beta-Ga2O3 (C2/m), Be on Ga's site next to interstitial H, charge +1, spin 1/2, on the Ga site with 4 O at a mean 1.84 Å, about C1 symmetry / DD-PBE0 on HSE06 geometries / net spin on all the Be atoms -0.01 electrons / net spin on all the Ga atoms -0.02 electrons / net spin on all the H atoms 0.00 electrons / net spin on all the O atoms 1.03 electrons